Cu [Fm-3m], adsorbed atomic N on the (100) surface, unreconstructed, with the step along [011], on the vicinal (9 -1 1) surface with terraces 11.4 Å wide, one N per 7.6 Å of step by DFT (PBEsol) (remark: not checked against measurements; the binding is too near zero to tell its sign) -> binding energy to the step (from its best terrace site to its best step site, positive if it gathers at steps) -0.05 eV, change in the step energy per length (on moving the N from the terrace to the step) 7 meV/Å, log10 of the ratio of its best step site's occupancy to its best terrace site's (dilute Boltzmann estimate at 25 °C) -0.9, log10 of the ratio of its best step site's occupancy to its best terrace site's (dilute Boltzmann estimate at 200 °C) -0.6, log10 of the ratio of its best step site's occupancy to its best terrace site's (dilute Boltzmann estimate at 400 °C) -0.4
cubic molybdenum [Im$\bar{3}$m], Cl adatom on the (110) surface, unreconstructed, with the step along [1-11], on the vicinal (5 4 -1) surface with terraces 11.5 Å wide, one Cl per 8.1 Å of step by r2SCAN+rVV10 on rescaled PBEsol geometries (remark: not checked against measurements) -> binding energy to the step (from its best terrace site to its best step site, positive if it gathers at steps) 0.38 eV, change in the step energy per length (on moving the Cl from the terrace to the step) -46 meV/Å, log10 of the ratio of its best step site's occupancy to its best terrace site's (dilute Boltzmann estimate at 25 °C) 6.4, log10 of the ratio of its best step site's occupancy to its best terrace site's (dilute Boltzmann estimate at 200 °C) 4.0, log10 of the ratio of its best step site's occupancy to its best terrace site's (dilute Boltzmann estimate at 400 °C) 2.8
hexagonal ruthenium metal [P6$_3$/mmc], In solute atom at the (0001) surface, unreconstructed, with the A step (close-packed, with a square microfacet), on the vicinal (01-19) surface with terraces 10.5 Å wide on average, between A and B steps in turn, one In per 8.1 Å of step by DFT (PBEsol) (remark: not checked against measurements) -> binding energy to the step (from its best terrace site to its best step site, positive if it gathers at steps) 0.31 eV, change in the step energy per length (on moving the In from the terrace to the step) -39 meV/Å, log10 of the ratio of its best step site's occupancy to its best terrace site's (dilute Boltzmann estimate at 25 °C) 5.3, log10 of the ratio of its best step site's occupancy to its best terrace site's (dilute Boltzmann estimate at 200 °C) 3.3, log10 of the ratio of its best step site's occupancy to its best terrace site's (dilute Boltzmann estimate at 400 °C) 2.3